Simulation summary

Formula & System & Theory & Remark & log10(k_rev/s⁻¹) at 300 °C, per site at unit coverages \\
\hline
reaction O3* → O2* + O* on Ru(10-15) precovered with 2.2 TMM per nm² & 1.35 nm² cell, tmm: trimethylenemethane & harmonic transition-state theory on rev-vdW-DF2 & this method missed its lab check on clean surfaces' barriers; the layer rearranges into a lower form than its reference; an adsorbed state may be short-lived; it may split as it lands; the layer has a lower arrangement that the search missed; the layer rearranges into a higher form than its reference, and a lower one may exist; the search may have missed a lower arrangement of the layer; the barrier may be far too high, as the top wasn't joined to the reactant; no saddle, as the path falls straight to the products; further bonds break past the saddle & -21.4 \\
reaction MoH2Cp2* + H* → MoH2(Cp)* + CpH* on Mo(111) & - & harmonic transition-state theory on rev-vdW-DF2 & this method missed its lab check on barriers; the saddle is only one stage's, and another may be higher; the barrier may be far too high, as the path may not begin at the reactant's lowest pose; DFT didn't follow the whole path & 0.0 \\